Calculations on the Se-on-Si substitution with 8 Ti and 1 Si neighbours in the film of the a-Ti<sub>0.50</sub>Si<sub>0.50</sub>-on-Si contact (site 8, sample 7) with r2SCAN (VASP, relaxed, force limit: 0.01) yield a segregation energy E<sub>seg</sub> from the bulk of -1.73 eV, a ΔSBH for electrons of -0.0201 eV and a V<sub>doped</sub> − V<sub>undoped</sub> of 1.75 Å^3.
With PET-MAD (a learned potential), we obtain for N hopping along C(for Si⁰)-Ge(for Si³⁺)-S(for O) at a rough Si(001)/SiO2 interface (entry 19: Si-Si 2.35 Å, Si-O-Si 140°) a formation energy with respect to the atom in crystalline silicon of -0.377 eV and a migration energy barrier of 1.58 eV.
Calculations on B for Si in plane 5 (site 2, with 4 Si as neighbours) at a contact of amorphous Ti0.50Si0.50 on Si, sample 5 with PET-MAD (a learned potential, unrelaxed) yield a segregation energy E<sub>seg</sub> from the bulk of -0.0628 eV.
Calculations on a Σ5(210) grain boundary in Cu, second form, with its tight atom taken out with PET-MAD (a learned potential) yield a segregation energy per defect of -1.32 eV, a grain boundary formation energy of 0.983 J/m^2 and a GB excess volume of 0.333 Å.